Task: estimate the PBE0-D3(BJ) result for the gas-phase reaction SnMe3Cl → SnMe3 + Cl.
Answer: Sn-Cl bond length to the leaving ligand in the reactant 2.362 Å, Σ(Wiberg-Mayer bond orders) to the leaving ligand 0.78, relaxed force constant of the dissociating bond 195 N/m, net charge on the dissociating ligand in the undissociated reactant from Bader analysis -0.64 e and D$_e$ (frozen fragment geometries) 429 kJ mol⁻¹

Q: What does PBE0-D3(BJ) give for the gas-phase reaction SnHCl3 → SnHCl2 + Cl?
A: The Sn-Cl bond length to the leaving ligand in the reactant is 2.302 Å, the Σ(Wiberg-Mayer bond orders) to the leaving ligand is 0.85, the relaxed force constant of the dissociating bond is 241 N/m, the net charge on the dissociating ligand in the undissociated reactant from Bader analysis is -0.55 e and the D$_e$ (frozen fragment geometries) is 373 kJ mol⁻¹.

Task: estimate the PBE0-D3(BJ) result for the gas-phase reaction SnCl3(OtBu) → SnCl2(OtBu) + Cl.
Answer: Sn-Cl bond length to the leaving ligand in the reactant 2.307 Å, Σ(Wiberg-Mayer bond orders) to the leaving ligand 0.81, relaxed force constant of the dissociating bond 232 N/m, net charge on the dissociating ligand in the undissociated reactant from Bader analysis -0.55 e and D$_e$ (frozen fragment geometries) 359 kJ mol⁻¹